When the HfPd (010) surface [Cmcm, #63] is calculated with r²SCAN, the work function is 4.05 eV.

We ran r2SCAN+rVV10 on Cd₂(PO₄)(OH) [Cc, #9] and found that its energy of formation is -1.82 eV/atom.

When BaAlSi [P6̄m2, #187] is calculated with r2SCAN+rVV10, the net moment is 0.00 μB/atom.

When the CsBePS₄ (110) surface [I4̄, #82] is calculated with r2SCAN+rVV10, the surface energy is 0.28 J/m2.

When ordered Ba₀.₅Sr₀.₅FeO₃ [P4/mmm, #123] is calculated with r2SCAN+U, the volume is 11.9 Å³/atom.

We ran r²SCAN on Zr₉Pb₂C₈ [R3̄m, #166] and found that its net moment is 0.00 μB/atom.

When BaCa₂Au₃ [Cmcm, #63] is calculated with PBE, the volume is 29.0 Å³/atom.

When annealed Si (top layer: 35 nm, P 2.35×10²⁰/cm³, substrate: B 7×10¹⁷/cm³, anneal: 1220 °C, 0.001 s) is calculated with VASP (r2SCAN) with the Fermi model, the sheet resistance is 170 Ω/sq and the active dopant at the surface is 21.9 10¹⁹ cm⁻³.

We ran G₀W₀@r2SCAN on α-germanium selenide [Pnma, #62] and found that its calculated band gap by G0W0 is 1.56 eV. In the lab, it shows a band gap of 1.16 eV (orthorhombic).

When LaN₂ [I4/mcm, #140] is calculated with PBE, the density is 6.44 g/cm³, the energy above competing phases is 443 meV/atom, the cohesive energy is 5.35 eV/atom and the states at Fermi level is 1.07 per eV per atom.

We ran HSE06+D3 on magnesium gallium selenide [P3̄m1, #164] and found that its volume is 23.1 Å³/atom.

When CoNiSi [Pnma] is calculated with r²SCAN, the energy of formation is -0.41 eV/atom.